Compound & Space group & Method & Result \\
\hline
CuPdSe4 & C2/m & r2SCAN & closest Cu–Se contact distance 2.38 Å; closest Pd–Se contact distance 2.51 Å \\
potassium lanthanum tetraphosphate & No. 4 & r2SCAN & CB1–CB2 separation 0.00 eV; hole mass 6.1 m_e; hole DOS effective mass 8.6 m_e; effective density of states for holes at T = 300 K 6.4e+20 cm⁻³; VB1–VB2 splitting 0.00 eV \\
Sc$_2$MgIr$_5$B$_2$ & No. 127 & r2SCAN & electronic density of states N(E$_F$) with SO coupling 0.31 per eV per atom; spin-orbit-corrected cohesive energy E$_{coh}$ 6.24 eV atom⁻¹ \\
cysteine & No. 19 & r2SCAN + spin-orbit coupling & SOC-induced valence-band spin splitting 5 meV; conduction band spin-splitting energy 0.00 meV \\
CrNi14As & P4/mmm & r2SCAN & average volume per atom 11 Å³ per atom \\
W3Ni2Ir2 & Cmmm & r2SCAN & worst-axis ρ$_{0λ}$ 28.4 ×10⁻¹⁶ Ω m² \\
Ni2SbAs & Pbcm & r2SCAN & electronic density of states N(E$_F$) with SO coupling 0.47 per eV per atom \\
Y$_2$CrGaC & No. 123 & r2SCAN & Y 4d orbital occupancy per atom 2.0; occupied Y 4d band center relative to the Fermi level -2.50 eV; Cr 3d orbital occupancy per atom 4.8; occupied Cr 3d band center relative to the Fermi level -2.46 eV; Ga 4s orbital occupancy per atom 1.2; occupied Ga 4s band center relative to the Fermi level -6.34 eV \\